At the LAK on r²SCAN geometries level, a Zn atom (bonded to 4 O; 3.42 Å from the defect) at an O vacancy (charge 0; the missing O was bonded to 2 In and 1 Ga; nearest metals In at 1.7 Å, Ga at 1.7 Å, In at 1.8 Å, Zn at 3.4 Å and In at 3.8 Å) in low-density non-crystalline InGaZnO4 (mass density 4.75 g/cm³) (remark: such values missed their lab check; a learned potential made the glass) shows a ⁶⁷Zn NMR quadrupolar coupling parameter C_Q of -26.9 MHz.